CsCl-type TiRe, at the r2SCAN equilibrium geometry / LAK + Boltzmann transport with a constant relaxation time (remark: the same calculation in r2SCAN missed its lab check on Hall coefficients for a constant mean free path) / ordinary Hall coefficient for ωcτ ≪ 1 at 295 K (RH < 0 for electrons): 1.29 ×10⁻¹⁰ m³/C
HfO2/SiO2 on Si(001) (model 2), Si atom (bonded to 1 H at 1.49 Å and 3 Si at 2.32 to 2.37 Å; 0.7 Å into the Si from the Si/SiO2 interface at the channel's upper face) in a stack / HSE06 ΔSCF (remark: atoms' shifts narrowly missed their lab check; one small model of the interface; the frozen core made Si's shifts 12% too large in test molecules) / Si 2p core-level shift with respect to the mean binding energy in the silicon interior: 0.08 eV
antipolar orthorhombic (Pbca) Hf0.5Zr0.5O2 with Sc on 6.25% of the cation sites and compensating vacancies on 1.56% of the O sites, clamped to the polar phase's (001) plane at -3% biaxial strain, in its own lowest orientation, one quasi-random Hf15Zr15Sc2O63 cell / HSE06 on r2SCAN+rVV10 geometries (remark: not checked against measurements) / highest occupied energy level vs. that of the ferroelectric Pca2_1 film, aligned on the anions: -0.23 eV / anion-aligned conduction band edge, with the polar Pca21 film's conduction band edge as zero: -0.11 eV
substrate-free ZrO2 film 5 cation layers thick, cut parallel to the (-111) plane of the monoclinic P21/c crystal, 1 NH3(ads) per side per cell, cell area 44 Å² / one-shot HSE06 on r2SCAN+rVV10 orbitals and geometries (remark: this method missed its lab check; sensitive to the arrangement of H; the k-mesh can miss a band edge) / IP (bulk VBM, average of both sides): 6.41 eV
amorphous In-Ga-Zn-O (In:Ga:Zn = 4:2:3), In atom (neighbours O at 2.06, 2.06, 2.12, 2.19 and 2.22 Å; nearest metal Zn at 3.00 Å; 2.7 Å from the defect) at interstitial H (charge +1; as a hydroxyl; nearest metals In at 2.6 Å, In at 2.7 Å, Zn at 2.9 Å, In at 3.2 Å and In at 3.3 Å) / LAK ΔSCF on r2SCAN geometries (remark: not checked against measurements; a learned potential made the glass; without the cell's charged background, about 0.2 eV higher per unit of positive charge) / core-electron binding energy shift ΔCEBE of In 3d from the In mean in the defect-free film: 0.39 eV
tungsten (W) in Im-3m, substitutional Al impurity (Al(W)) / PBEsol on r2SCAN geometries (remark: not checked against measurements) / solution energy of Al relative to bulk Al: 0.01 eV
O vacancy with added 2 H near the interface of orthorhombic Hf0.5Zr0.5O2(100) on amorphous SiO2, in o-Hf0.5Zr0.5O2, 0.3 Å away from interface 1 / HSE (remark: one site in one model; the passivant doesn't stay bonded at the defect) / M_tot (spin) for charge state +3: 1 μB / Hirshfeld spin on the main spin-bearing atom, Zr, q = +3: 0.71 μB
Cu in place of one Ni atom 5.2 Å below the ferromagnetic Ni(100) surface / RPBE on rescaled rev-vdW-DF2 geometries (remark: the same calculation in rev-vdW-DF2 missed its lab check on pure metals) / substitution energy of Cu for Ni relative to solid Cu and ferromagnetic bulk Ni: 0.15 eV
H-Si(110) surface with each top Si atom singly terminated, etch step (*Si)SiF3 + HF(g) + NH3(g) → *SiH + NH3(g) + SiF4(g) (HF breaking the last Si-Si back bond, with NH3 as the proton's relay; once the site has reacted with 2 HF), lateral cell size: 1.25 nm² / rev-vdW-DF2//r2SCAN+rVV10 (remark: r2SCAN+rVV10 missed its lab check on barriers; may include the relief of strain in an etched pit) / transition-state energy relative to the adsorbed products: 2.40 eV
clean Pt(111) surface, one impact of a neutral 14.3 eV Xe atom, incident angle 45° (0° = normal), undeflected path 0.70 Å from one Pt and 1.57 Å from a second, both in the top layer, sample at 0 K, depths referenced to the topmost host atom, negative outward / r2SCAN molecular dynamics (remark: one trajectory, not a mean) / projectile KE after 90.5 fs: 5.99 eV / projectile KE after 94.6 fs: 4.35 eV / projectile KE after 141.6 fs: 5.41 eV / projectile KE after 187.1 fs: 5.59 eV / projectile KE after 209.8 fs: 5.55 eV / projectile KE after 255.5 fs: 5.47 eV
first transition state in the aqueous cleavage of the Si-O bond of Si(OSiH3)2(CH3)-OSiH3 (a cluster model of a low-k organosilicate) by HF2⁻, 3 further explicit waters, etchant at 1 mol/L, associative path; at this point: Si-F forms / B3LYP-D4/C-PCM / distance between the central Si and the leaving O: 1.658 Å / magnitude of the imaginary wavenumber: 115 cm⁻¹ / Si···F distance for the bond being formed: 2.155 Å / angle of the bond being formed to the leaving-group bond: 81 degrees
dissociation of adsorbed Si2H6 into 2 adsorbed SiH3 on the Co/Si-terminated CoSi2(110) surface / harmonic transition-state theory on rev-vdW-DF2 (remark: this method missed its lab check on barriers; it probably has a faster way to split; no saddle was found on the path; a reactant or product has no intact minimum) / log10 kb (s⁻¹ per site, unit coverages) at 300 °C: -0.4
electron-induced heterolysis Sc(SH)2 → Sc(SH)⁺ + SH⁻ in the gas phase / r2SCAN-D4//ωB97X-D3(BJ) (remark: not checked against measurements) / thermochemical threshold Eth(0 K): 7.88 eV
non-crystalline In2O3, O atom (bonded to 5 In; to 4 In without the defect; 2.76 Å from the defect) at an O vacancy holding one H (charge +1; as H on metal; the missing O was bonded to 3 In; nearest metals In at 1.9 Å, In at 2.3 Å, In at 2.4 Å, In at 3.4 Å and In at 4.0 Å) / r²SCAN (remark: such values missed their lab check; a learned potential made the glass) / ¹⁷O NMR quadrupolar coupling parameter C_Q: -1.01 MHz / asymmetry parameter of the nuclear quadrupole interaction: 0.69
an In dangling bond (backed by two As and one O) near the interface of HfO2 on In-terminated InAs(001), 0.3 Å into the InAs from interface 1, the upper cation-terminated (001) face of InAs against HfO2, total charge 0, reaction: In• + H2 → In-H + H / r²SCAN (remark: one path at one site in one model; the released atom ends up bonded, not free; an end point may not be fully relaxed; the path dips below its end; not checked against measurements) / backward barrier: 0.15 eV / ΔE_rxn: 1.15 eV
zinc blende GaN with Yb on 33.3% of the cation sites, stress-free, one quasi-random Ga32Yb16N48 cell / HSE06 on r2SCAN+rVV10 geometries (remark: not checked against measurements) / energy above the wurtzite phase: 72.5 meV per formula unit
amorphous SiO2 with 4.1 OH/nm², tricarbonyl(cycloheptatriene)molybdenum adsorbed on a full inhibitor layer of trimethoxy(propyl)silane (bound by Si(nPr)(OMe)3 + H* → SiC5H13O2* + CH4O; 2.8 per nm²), less one molecule per cell,, 1.45 nm² periodic slab model / ωB97M-V//r2SCAN+rVV10 (remark: not checked against measurements; one patch of a glass that a learned potential made; the slab has a lower form) / non-dissociative adsorption energy (negative if bound): -1.03 eV
La-doped monoclinic ZrO2 (P21/c) with La on 6.25% of cation sites and charge-compensating vacancies on 1.56% of O sites, Zr30La2O63 SQS supercell, one configuration, matched to the polar phase's (001) plane at +3% biaxial strain, own lowest-energy orientation / r2SCAN+rVV10 / beta angle of the monoclinic unit cell: 99.0 degrees / volume per cation: 36.31 Å3 / in-plane film stress, averaged over the two in-plane directions (tensile > 0): 3.3 GPa
magnesium- and silicon-codoped wurtzite AlN, with 16.7% and 16.7% of cation sites occupied, respectively, (0001) film, εxx = εyy = +3%, single SQS cell (Al32Mg8Si8N48), single ferroelectric domain / DFT-LDA (remark: the same calculation in r2SCAN+rVV10 missed its lab check) / clamped-film piezoelectric coefficient d33,f along the film normal: 9.21 pm/V
antipolar orthorhombic (Pbca) ZrO2 with Ga on 3.12% of the cation sites and Nb on 3.12% of the cation sites, stress-free, one quasi-random Zr30GaNbO64 cell / GGA-PBEsol (remark: not checked against measurements) / shortest cell edge in the pseudocubic setting: 5.012 Å / intermediate pseudocubic lattice constant: 5.062 Å / long-axis lattice parameter of the pseudocubic cell: 5.233 Å
6-atom Cu cluster on clean beta-phase Si3N4(0001), unreacted with the surface / HSE06+D3(BJ)//r2SCAN+rVV10 (remark: the same calculation in r2SCAN+rVV10 missed its lab check; the surface is metastable, as it has a lower form) / energy of the heaped or upright form less the flat-lying form: 0.28 eV
hexagonal lanthanum oxide, Cd substituting for La (Cd(La)) / DD-RSH-CAM / nearest-neighbour distance dNN of Cd (neighbour: O), charge +1: 2.15 Å / off-centre displacement of the Cd atom at charge +1: 0.47 Å / nearest-neighbour distance dNN of Cd (neighbour: O), charge -1: 2.19 Å / off-centre displacement of the Cd atom at charge -1: 0.34 Å / nearest-neighbour distance dNN of Cd (neighbour: O), charge -3: 2.66 Å / off-centre displacement of the Cd atom at charge -3: 0.31 Å
AlMeCl2 adsorbed on fluorinated monoclinic HfO2(-111), with 18.3 F per nm², molecular adsorption, coverage 0.76 nm⁻² / HSE06-D3//r2SCAN+rVV10 (remark: not checked against measurements; counts from the monomer, though the vapour can be largely dimers; the surface is metastable, as it has a lower form; a bond of the surface opens) / binding energy to the surface (negative if bound): -1.61 eV
gas-phase reaction Cu(P(CH3)3)Cp → Cu(P(CH3)3) + Cp / ωB97M-V//PBE0-D3(BJ) (remark: not checked against measurements; unsure, as CCSD(T) disagrees) / molar enthalpy of reaction at 298 K: 363.1 kJ mol⁻¹